| Compound | Space group | Method | Result |
|---|---|---|---|
| W-Cr-Al compound WCrAl2 | P4mm | DFT (r2SCAN) | shear elastic modulus 118 GPa; elastic modulus 293 GPa; Poisson coefficient 0.24; ρ 8.52 g cm⁻³; bulk modulus under hydrostatic loading 184 GPa; Ranganathan–Ostoja-Starzewski anisotropy index 0.50 |
| Sr2Au3ZnSb4 (strontium gold zinc antimonide) | P-4m2 | r2SCAN+rVV10 | number of 5d electrons per gold atom in filled states 9.7; mean energy of the filled gold 5d states measured from the Fermi level -5.24 eV; number of 3d electrons per zinc atom in filled states 10; mean energy of the filled zinc 3d states measured from the Fermi level -7.99 eV; number of 5s electrons per antimony atom in filled states 1.8; mean energy of the filled antimony 5s states measured from the Fermi level -9.82 eV |
| Ba2ThTcO6 | Fm-3m | DFT (r2SCAN) | CBM effective mass 0.96 m₀ |
| MnPd2Au2 | C2/m | DFT (r2SCAN) | average QTAIM charge of Mn 1.04 e; average QTAIM charge of Pd -0.18 e; average QTAIM charge of Au -0.34 e |
| ZnBeTe2 | Pmn21 | r2SCAN+rVV10 | electron effective mass mn* (density of states) 1.4 m₀; effective density of states in the conduction band at 300 K 4e+19 cm^-3; E_CB2 − E_CB1 0.00 eV; hole effective mass 0.47 m₀; hole DOS effective mass 0.65 m₀; effective valence band density of states (300 K) 1.3e+19 cm^-3 |
| LiBiIn2Cl6 (lithium bismuth indium chloride) | P2_1/c | r2SCAN+rVV10 | main component Vzz of the EFG tensor at Li -0.011 ×10²¹ V/m²; lithium electric field gradient (EFG) asymmetry parameter 0.97; modulus of the lithium nuclear quadrupole coupling e²Qq/h 0.011 MHz; highest NQR transition frequency for Li 0.006 MHz; main component Vzz of the EFG tensor at Bi 1.97 ×10²¹ V/m²; bismuth electric field gradient (EFG) asymmetry parameter 0.37 |
| Fe-Co-Pt compound FeCo3Pt | P2_1/m | DFT (r2SCAN) | D(EF) 0.68 per eV per atom |
| KScF4 (potassium scandium fluoride) | C2/m | DFT (r2SCAN) | average QTAIM charge of K 0.91 e; average QTAIM charge of Sc 2.25 e; average QTAIM charge of F -0.79 e |